DFT results

transition-state theory on optB88-vdW//r2SCAN+rVV10 predicts that the reaction MoCl5 → MoCl4* + Cl* at a full inhibitor layer of butylphosphonic acid (bound by BuPO3H2 → PC4H10O3* + ½ H2; 5.7 per nm²) on Ru(0001) (clean surface) (cell footprint 1.57 nm², gas pressure set to 10 Pa) (remark: not checked against measurements; each molecule is taken to wait as the bound ion; from a constrained structure, not a true saddle; the adsorbed precursor is ionized, so this holds only at about one per cell; the final products' energy is unknown; the inhibitors move aside, over an unknown barrier; the reference layer relaxed to a lower form; with estimated vibrations) has a base-10 logarithm of the per-site net rate in s⁻¹ at 250 °C, assuming no competing reactions of -47.1, a base-10 logarithm of the per-site net rate in s⁻¹ at 400 °C, assuming no competing reactions of -34.5 and a base-10 logarithm of the per-site net rate in s⁻¹ at 550 °C, assuming no competing reactions of -28.3.

scalar-relativistic LDA gives an isolated He⁰–Xe⁰ atom pair (ΔE = E_pair − ΣE_atom, lowest electronic state identified) (remark: the same calculation in r2SCAN missed its lab check on noble gases' repulsion below 80 eV) a two-body interaction energy at 0.1 Å separation of 7219.9 eV, a two-body interaction energy at 0.125 Å separation of 5002.5 eV, a two-body interaction energy at 0.15 Å separation of 3666.7 eV, a two-body interaction energy at 0.2 Å separation of 2193.1 eV, a two-body interaction energy at 0.25 Å separation of 1408.4 eV and a two-body interaction energy at 0.3 Å separation of 942.8 eV.

r²SCAN predicts that a Zn atom (bonded to 4 O at 1.89 to 2.12 Å) in amorphous GaZnO_x (Ga/Zn = 1/1) (defect-free, melt-quenched sample 2) (remark: such values missed their lab check; a learned potential made the glass) has a ⁶⁷Zn quadrupolar coupling constant C_Q of -17.5 MHz and an asymmetry parameter η of the electric field gradient tensor of 0.46.

GGA-PBEsol gives the Σ41 (910)[001] symmetric tilt grain boundary in fcc Ir (remark: the same calculation in r2SCAN missed its lab check) an excess energy of the grain boundary per unit area of 1.971 J m-2.

r²SCAN gives an O atom (bonded to 4 In at 2.14 to 2.23 Å) (the lower in coupling of 2 such) in am-In2O3 (defect-free, melt-quenched sample 3) (remark: such values missed their lab check; a learned potential made the glass) a ¹⁷O QCC (C_Q) of -1.77 MHz and an asymmetry parameter η of the electric field gradient tensor of 0.85.

r2SCAN+rVV10 gives Ag on free-standing 1L h-BN with a V_B under +6% biaxial strain (tensile) (at the relaxed adatom position) a Bader charge on the Ag atom of 0.80 e, a Hirshfeld atomic spin moment, Ag of 0.53 μB, a M_tot of 2 μB and a r_min(Ag–N) of 2.06 Å.

RPBE//r2SCAN+rVV10 gives the etch step (*O)3Si(CH3) + HCl(g) → (*O)3SiCl + CH4(g) (HCl replacing CH3) on α-cristobalite SiO2(101) with 4.9 Si-CH3 per nm² (cell area 1.63 nm²) (remark: r2SCAN+rVV10 missed its lab check on barriers) an E_a (from the adsorbed state) of 2.13 eV, an E_TS (relative to separated reactants) of 2.16 eV, a reverse activation barrier with respect to the adsorbed final state of 3.16 eV and a largest forward energy span between any two states of the reaction profile, including desorption of 2.16 eV.

RPBE//rev-vdW-DF2 predicts that the splitting of surface-bound SiH3Cl into surface-bound SiH2Cl and H on the Ni/Si-terminated (111) face of NiSi already carrying 2.6 adsorbed silicon atoms per square nanometer (supercell area of 1.16 nm²) has an E_a of the reverse step, with the products adsorbed apart as the reference of 1.21 eV and an E_TS − E(gas-phase reactant) of 0.66 eV.

HSE06 on r2SCAN geometries predicts that an O atom (bonded to 1 In, 1 Ga and 1 Zn; 3.46 Å from the defect) at an O vacancy (charge 0; the missing O was bonded to 2 In, 1 Ga and 1 Zn; nearest metals In at 1.9 Å, Zn at 2.0 Å, Ga at 2.0 Å, In at 2.1 Å and Zn at 3.3 Å) in am-InGaZnO4 (remark: such values missed their lab check; a learned potential made the glass) has a ¹⁷O QCC (C_Q) of 4.90 MHz.

a collision-limit estimate on ωB97M-V//PBE0-D3(BJ) gives the gas-phase reaction HfBr(NMe2)3 → Hf(NMe2)3 + Br (remark: not checked against measurements) a log10 of an upper bound on the high-pressure rate constant in s⁻¹ at 200 °C of -35.6, a log10 of an upper bound on the high-pressure rate constant in s⁻¹ at 300 °C of -26.4 and a log10 of an upper bound on the high-pressure rate constant in s⁻¹ at 400 °C of -19.9.

optB88-vdW//rev-vdW-DF2 gives the reaction Mo(CH3NCH2)(N(CH3)2)* → Mo(N(CH3)2)* + CH3NCH2* on Mo(111) (remark: the same calculation in rev-vdW-DF2 missed its lab check) a forward activation barrier from the adsorbed reactant of 0.55 eV.

PBE0-D3(BJ) predicts that the gas-phase reaction VCl3(NMe2) → VCl3 + NMe2 has a length of the V-N bond to the dissociating ligand before dissociation of 1.785 Å, a total WMBO to the leaving ligand of 1.23, a relaxed bond force constant k_relaxed for the bond that dissociates of 386 N/m, an atoms-in-molecules (AIM) charge on the leaving ligand in the reactant of -0.20 e and an unrelaxed electronic dissociation energy of 295 kJ mol⁻¹.

rev-vdW-DF2 gives an ordered monolayer of the phosphonic acid C8H19O3P (R-PO(OH)2 → RPO3H* + H*, R = octyl, H* on a surface anion) on HfO2(-111) (monoclinic, clean surface) (2-molecule cell, 4.58 molecules/nm²) (remark: a proton has passed between the heads, so the equation gives their average form) a tail gauche bond count of 0 per cell, a mean count of surface attachment bonds of 1.5 per molecule and an avg. bond length, adsorbate O to substrate Hf of 2.15 Å.

transition-state theory on rev-vdW-DF2//r2SCAN+rVV10 gives the reaction GaCH3(g) + H* → GaH(CH3)* (insertion in a surface bond) at a surface Ga atom on H/GaN(0001) (H on 3 of every 4 surface atoms, 1.05 nm² slab cell) (remark: not checked against measurements) a log10(rate/s⁻¹) per free site from the gas at 1 Torr, 900 °C of 4.3, a log10(rate/s⁻¹) per free site from the gas at 1 Torr, 1100 °C of 4.0, a log₁₀ of the first-order rate constant for reaction from the adsorbed state, in s⁻¹, at 700 °C of 5.8, a log₁₀ of the first-order rate constant for reaction from the adsorbed state, in s⁻¹, at 900 °C of 7.0 and a log₁₀ of the first-order rate constant for reaction from the adsorbed state, in s⁻¹, at 1100 °C of 7.9.

GGA-PBEsol gives the band of the symmetric Si-Cl stretch of Cl bonded to Si (mixed with the Si-Si stretch of Si bonded to C, two Cl and Si; one mode per cell) at the reacting site after the step Si-H* + Si(nPr)Cl3 → Si-Si(nPr)Cl2* + HCl on Si(100)-(2×1):H with one H bonded to each Si of every dimer (1.2 nm² surface cell) (remark: the product may have lower forms) a harmonic wavenumber of 504 cm^-1.

r²SCAN gives Zr on Ti's site in tetragonal BaTiO3 (P4mm) (remark: the perfect host is probably unstable at 0 K) a Bader charge on Zr for defect charge state q = 0 of 2.61 e.

DD-PBE0 predicts that substitutional F at the O site in a-InGaZnO with In:Ga:Zn = 5:1:6 (relative to half a molecule each of F2 and O2, electron chemical potential at the CBM, O site originally bonded to In at 2.14, 2.20 and 2.21 Å) (remark: a learned potential made the glass; not checked against measurements; one site in one model) has a formation energy of the defect in the +1 charge state of -1.38 eV.

harmonic transition-state theory on optB88-vdW//rev-vdW-DF2 gives the elementary step SiBr3CH3* + * → SiBr2CH3* + Br* on tetragonal MoSi2(112) with Si termination (remark: the same calculation in rev-vdW-DF2 missed its lab check on barriers) a log10 of the forward rate coefficient in s⁻¹ at 200 °C of 6.7, a log10 of the forward rate coefficient in s⁻¹ at 300 °C of 7.8, a log10 of the forward rate coefficient in s⁻¹ at 400 °C of 8.5, a log10 of the reverse rate constant in s⁻¹ at 300 °C, per site at unit coverages of -5.0 and a log10 of the reactive sticking probability at 300 °C of -3.9.

r2SCAN+rVV10 gives initially bare Cu(111), after adsorbing 9.1 I per nm² (0.66 nm² cell) (remark: a rebuilt layer, which a real surface needn't reach) a mean Bader charge before the modification, lifted surface Cu bonded to 3 I of the added atoms of -0.03 e and an average Bader charge after modification on lifted surface Cu bonded to 3 added I of 0.42 e.

transition-state theory on ωB97M-V//r2SCAN+rVV10 gives acetic acid adsorbed on amorphous Al2O3 film surface with an areal OH density of 7.2/nm² (cell footprint 1.11 nm², gas pressure set to 10 Pa) (remark: not checked against measurements; includes a surface proton's move; one patch of a glass that a learned potential made; the slab has a lower form) a log10 of the equilibrium fractional coverage of the molecular (non-dissociated) precursor state at 250 °C, ignoring its reactions of -0.9.

r2SCAN with spin–orbit coupling + Boltzmann transport with a constant mean free path predicts that intermetallic Pt5Ga3 (Cmmm, orthorhombic) (structure optimized with r2SCAN, axes chosen so that b > a > c) (remark: not checked against measurements; the lattice has imaginary phonons at 295 K in one or more functionals) has a transverse orbital magnetoresistance Δρ/ρ at Bλ = 100 T nm (averaged over three axes) of 0.98 %, a transverse orbital magnetoresistance Δρ/ρ at Bλ = 1000 T nm (averaged over three axes) of 29 %, an orbital Δρ_∥/ρ_0 averaged over three axes at Bℓ = 100 T·nm of 0.61 % and an orbital Δρ_∥/ρ_0 averaged over three axes at Bℓ = 1000 T·nm of 19 %.

r2SCAN+rVV10 gives CoCp2 adsorbed on bare W(110) (molecular adsorbate, areal density 0.88 nm⁻²) (remark: this method missed its lab check; partly dissociated, with a bond stretched by over 18%) an adsorption energy, defined as E(adsorbate/surface) − E(surface) − E(free adsorbate) of -3.87 eV.

PBEsol with spin–orbit coupling + Landauer transport predicts that the bcc Mo(110) / P-3m1 Pt2Al3(11-20) junction (listed from the bottom up, matched at 11:2 surface cells, strained by up to 0.6%, each crystal's close-packed rows turned from the last one's by 9°) (remark: the same calculation in r2SCAN missed its lab check on sharp joins of pure metals; an idealized interface) has an area-specific resistance of 2.31 fΩ m², a mean electron reflection probability for incidence from the lower Mo of 77.7 %, an average reflection probability of electrons arriving from the overlying Pt2Al3 of 44.3 % and an area-normalized Landauer conductance of 0.2639 ×10¹⁵ S/m².

r2SCAN+rVV10//rev-vdW-DF2 predicts that the reaction Rh(acac)(CO)2* + O* → Rh(CH3C(O)CHC(CH2)O)(CO)2* + OH* on Rh(211) (acac: acetylacetonate) (remark: the same calculation in rev-vdW-DF2 missed its lab check; the slab's lower magnetic state isn't used) has an E_a relative to separately adsorbed reactants of 1.34 eV.

ωB97M-V//ωB97X-D3(BJ) gives the gas-phase dissociative ionization e⁻ + GaCl3(SMe2) → GaCl2(SMe2) + Cl⁺ + 2 e⁻ (remark: not checked against measurements) a thermochemical threshold E_th(0 K) of 17.38 eV.

r²SCAN predicts that an O atom (bonded to 4 In at 2.06 to 2.28 Å) in amorphous 4:1:1 indium-gallium-zinc oxide (defect-free, melt-quenched sample 2) (remark: such values missed their lab check; a learned potential made the glass; the sign means little, as η is near 1) has a ¹⁷O QCC (C_Q) of 2.49 MHz and an asymmetry parameter η of the electric field gradient tensor of 0.90.

LAK + Boltzmann transport with a constant mean free path gives intermetallic SrHg2 (Imma, orthorhombic) (r2SCAN-relaxed structure, a < b < c) (remark: the same calculation in r2SCAN missed its lab check; a component's sign depends on the scattering that is assumed) a normal Hall coefficient at 295 K (low field along a, negative for n-type conduction) of -0.342 ×10⁻¹⁰ m³/C, an ordinary R_H at 295 K (H ∥ b, low-field limit, negative if electron-like) of 8.53 ×10⁻¹⁰ m³/C, an ordinary weak-field Hall coefficient at 295 K with the field along the c axis (negative for electron-like carriers) of -0.483 ×10⁻¹⁰ m³/C and an ordinary ⟨R_H⟩ (295 K, B → 0, orientation average) of 2.57 ×10⁻¹⁰ m³/C.

HSE06 (partly with r2SCAN force constants) + T-matrix and Boltzmann transport gives Mg substituting for C in 4H-SiC (4H, C k site, charge state +2, 2 unpaired electrons, off-site Mg, free-carrier scattering neglected, directionally averaged) (remark: the same calculation in r2SCAN missed its lab check on dopants that give free carriers; the defect's scattering is probably a little low; leaves out scattering by the defect's spin or reorientation; may not be converged in the phonon mesh; from a small supercell, whose images affect the defect strongly) a lattice contribution to the thermal conductivity at 300 K with 1 × 10¹⁷ defects per cm³ of 468 W/(m K), a κ_ph (T = 300 K, n_def = 1 × 10¹⁸ cm⁻³) of 447 W/(m K), a κ_L at 300 K with 1 × 10¹⁹ defects/cm³ of 344 W/(m K) and a lattice heat conductivity for 1 × 10²⁰ defects per cubic centimetre at 300 K of 164 W/(m K).

GGA-PBEsol gives the ruthenium silicide Ru5Si3 (Pbam, orthorhombic) (structure optimized with r2SCAN, axes chosen so that b > a > c) a v_F (Fermi-surface average) of 2.65 ×10⁵ m/s.

PBEsol (partly with r2SCAN force constants) + T-matrix and Boltzmann transport gives C substituting for P in zinc-blende InP (F-43m, cubic) (charge -1, defect conc. 1E20 cm-3, w/o free-carrier scattering) (remark: the same calculation in r2SCAN missed its lab check on dopants that give free carriers; the defect's scattering is probably a little low) an average rate of phonon scattering by defects at 0.5 THz from bond-stiffness changes alone of 0.0052 ns⁻¹, an average rate of phonon scattering by defects at 1 THz from bond-stiffness changes alone of 0.24 ns⁻¹, an average rate of phonon scattering by defects at 1.5 THz from bond-stiffness changes alone of 6.7 ns⁻¹, an average rate of phonon scattering by defects at 2 THz from bond-stiffness changes alone of 42 ns⁻¹ and an average rate of phonon scattering by defects at 3 THz from bond-stiffness changes alone of 26 ns⁻¹.

RPBE//r2SCAN+rVV10 gives the reaction HfBr* + 3 F* → Hf vacancy + HfF3Br(g) at a top Hf atom (originally bonded to 6 F) on amorphous HfOF2 (a-HfOF2) (1.39 nm² supercell) (remark: not checked against measurements; one site of one small amorphous model) a desorption energy (E_des) of the etch product of 0.65 eV.

B3LYP-D4/C-PCM predicts that the hydrolytic breaking of the Si-Si bond by aqueous acid (H3O⁺) in silicon modeled as the cluster Si(SiH3)(OH)2-SiH3 (direct reaction in 1 M etchant without forming an adduct, 3 extra explicit solvent waters) (remark: this method missed its lab check; probably too high, as the hydronium must stay beside the bond) has a Gibbs free energy increase at 25 °C between the two points that define the ωB97M-V barrier of 148.5 kJ mol⁻¹.